Sn(NMe2)4 adsorbed on 4H-SiC(0001), with one H on each top Si atom, coverage 1.02 per nm², intact; HSE06-D3//r2SCAN+rVV10 (remark: not checked against measurements); electronic adsorption energy ΔE_ads, exothermic negative: -0.71 eV
atomic Cl adsorbed on Si-terminated ZrSi2(021) (axes c < a < b); r2SCAN+rVV10//rev-vdW-DF2 (remark: the same calculation in rev-vdW-DF2 missed its lab check); adsorbate binding energy (negative = attractive): -4.04 eV; ΔE_form (ref. HCl(g) and H₂(g)): -1.77 eV
CO adsorbed on α-cristobalite SiO2(101) with 4.9 single silanols per nm², coverage 0.61 per nm², intact; RPA@PBEsol//r2SCAN+rVV10 (remark: the same calculation in CCSD(T)-corrected RPA+rSE missed its lab check); electronic adsorption energy ΔE_ads, exothermic negative: -0.15 eV
cyclo[CH2CH2CH2CH2CH2] adsorbed on Mo/N-terminated β-Mo2N(001); optB88-vdW//rev-vdW-DF2 (remark: the same calculation in rev-vdW-DF2 missed its lab check); adsorbate binding energy (negative = attractive): -0.73 eV; ΔE_form (ref. CH₄(g) and H₂(g)): 2.75 eV
SiMe3Cl adsorbed on bare bixbyite Y2O3(111), coverage 0.52 per nm², intact; rev-vdW-DF2//r2SCAN+rVV10 (remark: not checked against measurements; at best metastable, as a reacted form is lower in r2SCAN+rVV10); electronic adsorption energy ΔE_ads, exothermic negative: -0.96 eV
CH(CH₂CH₃)CH₂CH₂CH₂CH₂ ring adsorbed on Ir(211); r2SCAN+rVV10//rev-vdW-DF2 (remark: the same calculation in rev-vdW-DF2 missed its lab check); adsorbate binding energy (negative = attractive): -1.25 eV; ΔE_form (ref. CH₄(g) and H₂(g)): 4.02 eV
SiH(NMe2)3 adsorbed on fluorinated monoclinic HfO2(001), with 7.6 bridging F per nm², coverage 0.95 per nm², intact; rev-vdW-DF2//r2SCAN+rVV10 (remark: not checked against measurements; partly dissociated, with a bond stretched by over 18%; one of several forms of this termination; the surface is metastable, as it has a lower form); electronic adsorption energy ΔE_ads, exothermic negative: -1.34 eV
MgCp2 adsorbed on bare monoclinic ZrO2(-111), coverage 0.75 per nm², intact; rev-vdW-DF2//r2SCAN+rVV10 (remark: not checked against measurements; partly dissociated, with a bond stretched by over 18%); electronic adsorption energy ΔE_ads, exothermic negative: -1.80 eV
CF₂ adsorbed at the fluorinated (10-10) face of wurtzite ZnO, 11.9 F per square nanometre, coverage 0.75 per nm², intact; ωB97M-V//r2SCAN+rVV10 (remark: not checked against measurements; the surface is metastable, as it has a lower form; at best metastable, as a reacted form is lower in r2SCAN+rVV10; a bond of the surface opens); electronic adsorption energy ΔE_ads, exothermic negative: -1.72 eV
CH₂CHNH₂(ads) on NiSi₂(111) with Si termination; rev-vdW-DF2 (remark: this method missed its lab check); adsorbate binding energy (negative = attractive): -1.08 eV; energy of formation from CH₄(g), NH₃(g) and H₂(g): 1.71 eV
(di-sec-butylamino)silane adsorbed on hydroxylated α-Al2O3(0001), with 15.3 bridging OH per nm², coverage 0.73 per nm², intact; HSE06-D3//r2SCAN+rVV10 (remark: not checked against measurements); electronic adsorption energy ΔE_ads, exothermic negative: -0.90 eV
RuO₄ at the β-Si₃N₄(0001) surface with F and NH densities of 6.0 and 6.0 per nm², coverage 0.67 per nm², intact; rev-vdW-DF2//r2SCAN+rVV10 (remark: not checked against measurements; the gap nearly closes, so it's sensitive to the cell and method); electronic adsorption energy ΔE_ads, exothermic negative: -0.31 eV
adsorbed NF₃ on bare Rh(111), coverage 1.01 per nm², intact; rev-vdW-DF2 (remark: the same calculation in r2SCAN+rVV10 missed its lab check; at best metastable, as a reacted form is lower in r2SCAN+rVV10); electronic adsorption energy ΔE_ads, exothermic negative: -0.45 eV
HNMe2 adsorbed on Si(111), with one Cl on each top Si atom, coverage 0.87 per nm², intact; ωB97M-V//r2SCAN+rVV10 (remark: not checked against measurements); electronic adsorption energy ΔE_ads, exothermic negative: -0.28 eV
CH3COOH on the clean Ti(0001) surface, coverage 0.84 per nm², intact; r2SCAN+rVV10 (remark: this method missed its lab check; the slab's magnetism is unchecked; the slab's magnetism is probably much exaggerated; at best metastable, as a reacted form is lower in r2SCAN+rVV10); electronic adsorption energy ΔE_ads, exothermic negative: -2.75 eV
SiI3N(C(CH3)(NCH(CH3)2))(CH(CH3)2) adsorbed on Ni-terminated δ-Ni2Si(100) (axes b < a < c); r2SCAN+rVV10//rev-vdW-DF2 (remark: the same calculation in rev-vdW-DF2 missed its lab check; a lower, chelated state may have been missed); adsorbate binding energy (negative = attractive): -2.21 eV; E_form relative to CH₄, NH₃, SiH₄, HI and H₂ gases: 2.70 eV
HBr adsorbed on TiN(111), with a full layer of O in the places of the next N, coverage 1.08 per nm², intact; rev-vdW-DF2 (remark: not checked against measurements; an idealized termination); electronic adsorption energy ΔE_ads, exothermic negative: -0.17 eV
Al(CH₃CH(CH₂)CH₃)F₂ fragment on the aluminum-terminated Al₃Ta(110) surface; r2SCAN+rVV10//rev-vdW-DF2 (remark: the same calculation in rev-vdW-DF2 missed its lab check); adsorbate binding energy (negative = attractive): -2.54 eV; E_form using solid Al and CH₄, HF and H₂ gases as references: -2.38 eV
SiCl₄ on the 2×1 Ge(100) surface, each dimer half OH- and half H-terminated, with the OH ends all on one side of the row, coverage 0.78 per nm², intact; ωB97M-V//r2SCAN+rVV10 (remark: not checked against measurements; at best metastable, as a reacted form is lower in r2SCAN+rVV10); electronic adsorption energy ΔE_ads, exothermic negative: -0.59 eV
1-dimethylamino-2-methyl-2-propanol adsorbed on bare Cu(111), coverage 1.14 per nm², intact; r2SCAN+rVV10 (remark: this method missed its lab check); electronic adsorption energy ΔE_ads, exothermic negative: -1.06 eV
adsorbed O₂ on bare Pt(111), coverage 0.94 per nm², intact; r2SCAN+rVV10 (remark: this method missed its lab check; the program warned about an electronic state); electronic adsorption energy ΔE_ads, exothermic negative: -0.77 eV
ethanol/Ru(0001) adsorption system with a clean substrate surface, coverage 0.99 per nm², intact; RPA@PBEsol//r2SCAN+rVV10 (remark: this method missed its lab check); electronic adsorption energy ΔE_ads, exothermic negative: -0.65 eV
SiH3CH3 adsorbed on Si-terminated tetragonal MoSi2(112) precovered with 14.5 F per nm², 1.24 nm² cell; RPBE//rev-vdW-DF2 (remark: the same calculation in rev-vdW-DF2 missed its lab check on clean surfaces; the surface itself rearranges; the layer has a lower arrangement that the search missed; may include a further rebuilding of the surface); adsorbate binding energy (negative = attractive): 0.17 eV; change in adsorption energy relative to the clean surface (positive = weaker binding): 0.03 eV
O₂ on the mixed cobalt/silicon-terminated CoSi₂ (110) surface; r2SCAN+rVV10//rev-vdW-DF2 (remark: the same calculation in rev-vdW-DF2 missed its lab check); adsorbate binding energy (negative = attractive): -3.11 eV; ΔE_form (ref. H₂O(g) and H₂(g)): 1.86 eV
dmbd adsorbed on Al-terminated RuAl(100), dmbd: 2,3-dimethylbutadiene; RPBE//rev-vdW-DF2 (remark: the same calculation in rev-vdW-DF2 missed its lab check); adsorbate binding energy (negative = attractive): -0.90 eV; ΔE_form (ref. CH₄(g) and H₂(g)): 5.61 eV
WCl₅ adsorbed on the bare a-InGaZnO₄ surface (a = amorphous), coverage 0.86 per nm², intact; HSE06-D3//r2SCAN+rVV10 (remark: not checked against measurements; partly dissociated, with a bond stretched by over 18%; one small patch, and a learned potential made the glass; a bond of the surface opens); electronic adsorption energy ΔE_ads, exothermic negative: -4.14 eV
acetylacetone (enol) adsorbed on a free monolayer of MoS2, with one top S in 16 missing, coverage 0.72 per nm², intact; ωB97M-V//r2SCAN+rVV10 (remark: not checked against measurements); electronic adsorption energy ΔE_ads, exothermic negative: -0.66 eV
NH3 adsorbed on Mo(110) precovered with 1.7 (CH3)3CN per nm², 1.75 nm² cell; rev-vdW-DF2 (remark: this method missed its lab check on clean surfaces); adsorbate binding energy (negative = attractive): -1.03 eV
HCl adsorbed on Ni/Si-terminated NiSi(111) precovered with 10.4 O per nm², 1.16 nm² cell; optB88-vdW//rev-vdW-DF2 (remark: the same calculation in rev-vdW-DF2 missed its lab check on clean surfaces; the surface itself rearranges; the layer rearranges into a lower form than its reference; the layer has a lower arrangement that the search missed; the search may have missed a lower arrangement of the layer; may include a further rebuilding of the surface); adsorbate binding energy (negative = attractive): -0.34 eV
PtF₂* on Si-terminated PtSi(011) (setting with b < a < c); RPBE//rev-vdW-DF2 (remark: the same calculation in rev-vdW-DF2 missed its lab check; some starts fell apart, so it may be short-lived); adsorbate binding energy (negative = attractive): -2.71 eV; E_form (ref. Pt(s), HF(g), H₂(g)): 1.16 eV
adsorbed Mo(CO)₆ on bare W(110), coverage 0.88 per nm², intact; vdW-DF2 (remark: the same calculation in r2SCAN+rVV10 missed its lab check; at best metastable, as a reacted form is lower in r2SCAN+rVV10); electronic adsorption energy ΔE_ads, exothermic negative: -1.73 eV
ZrCl₄ adsorbed on Si₀.₅Ge₀.₅(100) with OH on the Si and H on the Ge of each dimer, on alternate sides of the row, coverage 0.82 per nm², intact; HSE06-D3//r2SCAN+rVV10 (remark: not checked against measurements; one random arrangement of the alloy); electronic adsorption energy ΔE_ads, exothermic negative: -1.36 eV